DFT results

Formula, Symmetry, System, Theory, Vacuum work function [eV]
Pr3Tl5(001) slab, Cmcm, terminated by PrTl3 over Tl, DFT-r2SCAN, 3.61
TiSb2, I4/mcm, "(101) surface, ending in Sb over Ti", DFT-r2SCAN, 4.31
HfMn6Sn6(10-10) slab, P6/mmm, terminated by HfMn2Sn2 over 2 Sn, DFT-r2SCAN, 4.13
Mn2CoIn(010) slab, Imm2, terminated by Mn2CoIn over Mn2CoIn, DFT-r2SCAN, 4.33
EuAl3(BO3)4, C2, "(110) surface, ending in O over O, B and EuO", DFT-r2SCAN, 6.58
Sc3Zn3O, Fd-3m, "(110) surface, ending in Zn over 2 Sc", DFT-r2SCAN, 3.34
YPt2Sn(11-20) slab, P63/mmc, terminated by YPt2Sn over YPt2Sn, DFT-r2SCAN, 4.10
MgCu4Sn-type LaMgNi4(100) slab, -, terminated by half a layer of Mg over 2 Ni, DFT-r2SCAN, 3.76
Y3MgAgAu2Ga2(011) slab, Amm2, terminated by Ga over YAg, DFT-r2SCAN, 3.83
half-Heusler NbCoSb(100) slab, F-43m, terminated by Co over NbSb, DFT-r2SCAN, 4.08
ZrNi4As2(110) slab, P42/mnm, terminated by 2 Ni over Ni2As, DFT-r2SCAN, 4.42
Ta4AlGeC2(10-11) slab, P-6m2, terminated by Ge over Ta and C, DFT-r2SCAN, 3.92
NiCu3(110) slab, Pm-3m, terminated by NiCu over 2 Cu, DFT-r2SCAN, 4.25
6H-BaRuO3, P63/mmc, "(0001) surface, ending in Ru over 3 O", DFT-r2SCAN, 4.18
ZrMnRh2(100) slab, P4/mmm, terminated by ZrRh over MnRh, DFT-r2SCAN, 4.26
SrRhGe3, I4mm, "(100) surface, ending in SrRhGe3 over SrRhGe3", DFT-r2SCAN, 3.79